Calculated properties

the filling of voids (a learned potential's choice of filling) run on ZnCoFe₄O₈ in R3m, element: Li finished: lithium atoms accommodated per host formula unit = 2
the filling of voids (a learned potential's choice of filling) run on NiGaO₃ in P-1 finished: lithium atoms accommodated per host formula unit = 0.5
the filling of voids (r2SCAN) run on Ba3WO6 in Fm-3m, element: Li finished: lithium atoms accommodated per host formula unit = 1
the filling of voids (r2SCAN) run on ZrOTe in P4/nmm, element: Li finished: lithium atoms accommodated per host formula unit = 0.5
the filling of voids (a learned potential's choice of filling) run on NaV2O4 in C2/c finished: lithium atoms accommodated per host formula unit = 1